Computed values

Mg₃MoN₄(110) surface (space group No. 12) (11.2 Å thick) was studied in DFT-HSE06, where its calculated smallest valence-to-conduction band gap at the same k-point equals 2.690 eV. Within DFT-HSE06, trigonal dilithium hexafluorozirconate(101̄1) surface (12.6 Å thick) is found to have a calculated smallest valence-to-conduction band gap at the same k-point of 8.691 eV. Within DFT (LDA), MgCuInTe₃(010) surface (space group No. 8) (8.9 Å thick) is found to have a calculated smallest valence-to-conduction band gap at the same k-point of 1.124 eV. The (100) surface of HfTiS4 (space group P21) (11.6 Å film) was studied in DFT-PBEsol, where its calculated smallest valence-to-conduction band gap at the same k-point equals 0.448 eV. Within HISS, Pb4SnSe2Te3 (space group C2/m) is found to have a calculated smallest valence-to-conduction band gap at the same k-point of 0.858 eV. Within DFT (LDA), a film, in (100) orientation, of Y₂Ge₃N₄O₃ (~8 Å thick, indexed on the ordered crystal's axes, outermost N replaced by Sb) (remark: doubtful: the gap is so narrow that the bands may be crossed or inverted) is found to have a calculated smallest valence-to-conduction band gap at the same k-point of 0.255 eV. Within DFT-HSE06, KNaMoO₂F₄ (space group No. 129) is found to have a calculated smallest valence-to-conduction band gap at the same k-point of 3.432 eV. The (100) surface of Rb2MgCl2Br2 (space group I4/mmm) (12.5 Å film) was studied in HSEsol, where its calculated smallest valence-to-conduction band gap at the same k-point equals 4.997 eV. ordered GaP₀.₇₅Sb₀.₂₅(010) surface (space group No. 8) (4.0 Å thick) was studied in HISS+SOC, where its calculated smallest valence-to-conduction band gap at the same k-point equals 2.784 eV. Within DFT-PBEsol, magnesium hexafluorostannate(112̄0) surface (space group No. 148) (8.0 Å thick) is found to have a calculated smallest valence-to-conduction band gap at the same k-point of 4.681 eV. A 2D form of ordered HfS₁.₅Se₀.₅ (space group No. 6) (thickness of 2 layers) was studied in optB88-vdW, where its calculated smallest valence-to-conduction band gap at the same k-point equals 0.992 eV. A 2D form of ZrSnTe₄ (space group No. 36) (layer number N = 1) was studied in HSE12, where its calculated smallest valence-to-conduction band gap at the same k-point equals 1.568 eV. CsHgBrI₂(010) surface (space group No. 11) (10.1 Å thick) was studied in DFT (LDA), where its calculated smallest valence-to-conduction band gap at the same k-point equals 2.139 eV. Within DFT-r2SCAN, Ba₂YO₃F(100) surface (space group No. 129) (10.8 Å thick) is found to have a calculated smallest valence-to-conduction band gap at the same k-point of 2.929 eV. Within DFT-r2SCAN, RaAgPoF (space group No. 129) is found to have a calculated smallest valence-to-conduction band gap at the same k-point of 1.020 eV. MgCuP(001) surface (space group No. 129) (6.1 Å thick) was studied in DFT-HSE06, where its calculated smallest valence-to-conduction band gap at the same k-point equals 0.892 eV.